CCHCHCHCO(ads) → CCHCHCHC(ads) + O(ads) on the Rh(111) surface | RPBE//rev-vdW-DF2 | activation energy from the adsorbed reactant 1.41 eV
N(CH₃)₂(ads) → CH₃NCH₂(ads) + H(ads) on the W(110) surface | r2SCAN+rVV10//rev-vdW-DF2 (remark: the same calculation in rev-vdW-DF2 missed its lab check) | activation energy from the adsorbed reactant 0.49 eV
IrF₅(ads) → IrF₄(ads) + F(ads) on the Ir(211) surface | optB88-vdW//rev-vdW-DF2 (remark: the same calculation in rev-vdW-DF2 missed its lab check) | activation energy from the adsorbed reactant 0.13 eV
the reaction Co(CH3N(CH3)CH2CHN(CH3)CH3)Cl* → Co(CH3N(CH3)CH2CHN(CH3)CH3)* + Cl* on Co(0001) | rev-vdW-DF2 (remark: this method missed its lab check) | activation energy from the adsorbed reactant 0.10 eV
elementary step SiHCl₃* → SiHCl₂* + Cl* on the Ni-terminated (100) surface of δ-Ni₂Si (axes b < a < c) | rev-vdW-DF2 (remark: this method missed its lab check; it probably has a faster way to split) | activation energy from the adsorbed reactant 0.26 eV | energy of the activated complex relative to the reactant in the gas phase -1.31 eV
N₂* → 2 N* on the Si-terminated (112) surface of tetragonal MoSi₂ with 9.7 preadsorbed N atoms per nm², lateral cell area: 1.24 nm² | optB88-vdW//rev-vdW-DF2 (remark: the same calculation in rev-vdW-DF2 missed its lab check on clean surfaces' barriers; the surface itself rearranges; the layer has a lower arrangement that the search missed; may include a further rebuilding of the surface) | activation energy from the adsorbed reactant 0.85 eV
the reaction CH3NH2* → CH3NH* + H* on N-terminated ε-TaN(10-11) | RPBE//rev-vdW-DF2 | activation energy from the adsorbed reactant 0.89 eV | energy of the activated complex relative to the reactant in the gas phase -0.37 eV
the reaction Si2* → 2 Si* on Si-terminated MnP-type RhSi(011) (axes b < a < c) | optB88-vdW//rev-vdW-DF2 (remark: the same calculation in rev-vdW-DF2 missed its lab check) | activation energy from the adsorbed reactant 0.10 eV
CH₂NH₂* → CH₂* + NH₂* on Al/Ir-terminated IrAl(110) | rev-vdW-DF2 (remark: this method missed its lab check) | activation energy from the adsorbed reactant 1.12 eV
the reaction Co(tmeda)* → Co* + tmeda* on Si-terminated CoSi2(111) precovered with 16.1 Si per nm², 1.12 nm² cell, tmeda: tetramethylethylenediamine | rev-vdW-DF2 (remark: this method missed its lab check on clean surfaces' barriers) | activation energy from the adsorbed reactant 1.13 eV | transition-state energy relative to the separately adsorbed products 0.49 eV | ETS(covered) − ETS(clean), both relative to the gas phase 1.18 eV
SiCl₂I₂* dissociation to SiCl₂I* and I* on C54-phase TiSi₂(131) with mixed Si/Ti termination (indexed with a < b < c) | r2SCAN+rVV10//rev-vdW-DF2 (remark: the same calculation in rev-vdW-DF2 missed its lab check; an adsorbate has partly split; it probably has a faster way to split) | activation energy from the adsorbed reactant 0.00 eV
the reaction Ru(CH3C(O)CC(CH3)O)(acac)* → Ru(acac)* + CH3C(O)CC(CH3)O* on Ru/Si-terminated CsCl-type RuSi(110), acac: acetylacetonate | RPBE//rev-vdW-DF2 (remark: the saddle has no imaginary mode on a rigid slab) | activation energy from the adsorbed reactant 0.81 eV
reaction SiIN(C(CH3)(NCH3))(CH3)* → SiN(C(CH3)(NCH3))(CH3)* + I* on Sc/Si-terminated ScSi(010) (axes c < a < b) | RPBE//rev-vdW-DF2 (remark: the program warned about an electronic state; the barrier may be far too high, as the path may not begin at the reactant's lowest pose) | activation energy from the adsorbed reactant 1.40 eV
reaction Mo(PhEt)2* → Mo(cyclo[C(CHCH3)CHCHCHCHCH])(PhEt)* + H* on Mo(110) precovered with 0.6 PhEt per nm², 1.75 nm² cell, PhEt: ethylbenzene | r2SCAN+rVV10//rev-vdW-DF2 (remark: the same calculation in rev-vdW-DF2 missed its lab check on clean surfaces' barriers) | activation energy from the adsorbed reactant 0.17 eV | ETS(covered) − ETS(clean), both relative to the gas phase 0.12 eV
AlHCl(ads) → AlH(ads) + Cl(ads) on the Ni(111) surface | r2SCAN+rVV10//rev-vdW-DF2 (remark: the same calculation in rev-vdW-DF2 missed its lab check) | activation energy from the adsorbed reactant 0.04 eV
breakdown of CNC(CH₂)NC already adsorbed on ruthenium (0001) into CH₂CNC* and CN* | rev-vdW-DF2 (remark: this method missed its lab check) | activation energy from the adsorbed reactant 1.08 eV
reaction CH3NCH2* → CH3NCH* + H* on Si-terminated ZrSi2(021) (axes c < a < b) | rev-vdW-DF2 (remark: this method missed its lab check) | activation energy from the adsorbed reactant 0.74 eV | energy of the activated complex relative to the reactant in the gas phase -1.05 eV
elementary step C₂H₄* → 2CH₂* on TiN(100) (N/Ti-terminated) | r2SCAN+rVV10//rev-vdW-DF2 (remark: the same calculation in rev-vdW-DF2 missed its lab check) | activation energy from the adsorbed reactant 2.51 eV | energy of the activated complex relative to the reactant in the gas phase 1.98 eV
surface reaction AlH₂(acac)(ads) → AlH₂(ads) + acac(ads) on Al/Sc-terminated Al₃Sc(111), acac: acetylacetonate | rev-vdW-DF2 (remark: this method missed its lab check) | activation energy from the adsorbed reactant 0.31 eV | energy of the activated complex relative to the reactant in the gas phase -1.46 eV
the reaction Ta(CH3)I4* → TaI4* + CH3* on Al-terminated Al3Ta(110) | rev-vdW-DF2 (remark: this method missed its lab check) | activation energy from the adsorbed reactant 0.28 eV
surface reaction CH₂NH(a) → CH₂(a) + NH(a) on NiSi(010) terminated by both Ni and Si atoms (cell with b < a < c) | rev-vdW-DF2 (remark: this method missed its lab check) | activation energy from the adsorbed reactant 1.72 eV | energy of the activated complex relative to the reactant in the gas phase -0.76 eV
the reaction Hf(NH2)Br* → Hf(HBr)(NH)* on Hf/N-terminated HfN(100) | rev-vdW-DF2 (remark: this method missed its lab check; the program warned about an electronic state; probably too high; only an estimate, as no saddle converged) | activation energy from the adsorbed reactant 3.05 eV
reaction Ni(iPr-amd)2* → Ni(CH3CH(CH2)NC(CH3)NCH(CH3)CH3)(iPr-amd)* + H* on Al/Ni-terminated NiAl(110), iPr-amd: N,N'-diisopropylacetamidinate | r2SCAN+rVV10//rev-vdW-DF2 (remark: the same calculation in rev-vdW-DF2 missed its lab check) | activation energy from the adsorbed reactant 0.77 eV | energy of the activated complex relative to the reactant in the gas phase -1.46 eV
the reaction Ru(dmbd)(CO)3* → Ru(CO)3* + dmbd* on Al-terminated RuAl(100), dmbd: 2,3-dimethylbutadiene | r2SCAN+rVV10//rev-vdW-DF2 (remark: the same calculation in rev-vdW-DF2 missed its lab check; DFT didn't follow the whole path) | activation energy from the adsorbed reactant 0.41 eV | energy of the activated complex relative to the reactant in the gas phase -0.82 eV